First-principles data

Calculations on a single Cu adatom at a close-packed step, with Ta in every second site of its edge, of Cu(100) with RPBE (remark: the same calculation in r2SCAN+rVV10 missed its lab check on barriers; the added element's arrangement is assumed) yield a hopping barrier on the upper terrace of 0.557 eV, a hopping barrier along the step's foot of 0.131 eV, a barrier for descending the step by a hop, from its upper edge of 0.469 eV, a Ehrlich-Schwoebel barrier by a hop (descent saddle less terrace saddle) of -0.406 eV, a barrier for descending the step by exchange, from its upper edge of 0.144 eV and a Ehrlich-Schwoebel barrier by exchange (descent saddle less terrace saddle) of -0.731 eV.